{"compound": "platinum substitution for titanium at the TiSi(001)/Si(111) interface", "system": "1.95×10¹⁴ cm⁻²", "method": "r2SCAN", "remark": "another sort of site lies lower; the contact is strongly strained; an idealized interface; this method failed its lab check", "E(Ti site, bulk TiSi) − E(main interface site) [eV]": 0.48, "E(Si site, bulk TiSi) − E(main interface site) [eV]": 0.22}
{"compound": "mullite-type Bi2Al4O9(010) contacted by cubic La(100)", "method": "r2SCAN+rVV10 with HSE06 band edges", "remark": "this method failed a lab check: a barrier's change between two metals on one substrate", "Schottky barrier to the conduction band [eV]": -0.09, "Schottky barrier to the valence band [eV]": 3.95}
{"compound": "amorphous PrN0.39O0.91/Si", "method": "dielectric-dependent PBE0", "remark": "a learned potential made the glass; this method failed its lab check; 4f levels left out", "calculated gate dielectric bandgap [eV]": 2.898}
{"compound": "Hg0.625Mg0.375Te/CdTe on CdTe(001)", "method": "HSE06 + spin-orbit coupling", "conduction band discontinuity ΔEc (positive if higher in CdTe) [eV]": 0.398, "valence band discontinuity ΔEv (positive if higher in Hg0.625Mg0.375Te) [eV]": 0.101, "calculated Eg(Hg0.625Mg0.375Te) [eV]": 0.767, "calculated Eg(CdTe) [eV]": 1.266}